WGeSi (001) (#63), d_slab = 6.9 Å by PBE => density of states within about 0.2 eV of the Fermi level 0.607 states/eV per atom
CsAuBr3 perovskite (#139) by PBE => lattice constant a 7.943 Å, lattice constant c 11.80 Å, density 5.082 g/cm³, mean distance to the nearest neighbour 2.788 Å, shortest distance between two atoms 2.449 Å; vs experiment: a = 7.759, c = 11.308 Å (tetragonal distorted perovskite, powder X-ray diffraction)
WFeCo2P2 (100) (#31), d_slab = 5.4 Å by PBEsol => mean distance to the nearest neighbour 2.218 Å, distance between the film's outermost nuclei 4.115 Å, shortest distance between two atoms 2.127 Å
In2GaAlP4 (#8), neutral point defect V_{P} (site 5 of 8), 32-atom simulation cell, with respect to the elemental phases by LDA (remark: doubtful: it includes the strain energy of another functional's geometry) => formation energy 2.33 eV